Calculated properties

Within HSE06, C on O's site in a stack of monoclinic HfO₂(010) between TiN(001) electrodes with 7.5 more O per nm² (at interface 1, 1.0 Å away from the last atomic plane of the electrode, bonded to 1×Hf and 1×Ti, 9.4×10¹³ cm⁻²) (remark: one site in one model; the defect moves or rebonds away from this site) is found to have a number of Bader electrons that the electrode gains from the defect of 1.21 and a Bader charge of the C atom of 0.27 e.